Simulation summary

Formula; System; Method; Remark; Result
m-HfO2; Hg dopant on a Hf site, spin state with total moment 0 μB for defect charge 0 and 1 μB for defect charge -1; HISS; "a lower electronic state was found; one vibration describes it poorly; such values missed their lab check"; "Huang–Rhys factor on the q = 0 potential energy surface, starting from the q = -1 structure 29; ħΩ (charge 0, 0/-1 configuration coordinate) 84 meV; Huang–Rhys factor on the q = -1 potential energy surface, starting from the q = 0 structure 170; ħΩ (charge -1, 0/-1 configuration coordinate) 26 meV"
alpha-quartz SiO2; missing Si atom, M_tot = 1 μ_B at q = -1, M_tot = 0 μ_B at q = -2, metastable state at q = -2; HSE06 hybrid DFT; "one charge is never the lowest (negative U); one vibration describes it poorly; such values missed their lab check"; "Huang–Rhys factor on the q = -1 potential energy surface, starting from the q = -2 structure 45; ħΩ (charge -1, -1/-2 configuration coordinate) 23 meV; Huang–Rhys factor on the q = -2 potential energy surface, starting from the q = -1 structure 55; ħΩ (charge -2, -1/-2 configuration coordinate) 23 meV; emission linewidth at 0 K for electron capture by the -1 charge state 0.59 eV; luminescence band width at 0 K for capture of a hole by the defect with charge -2 0.54 eV"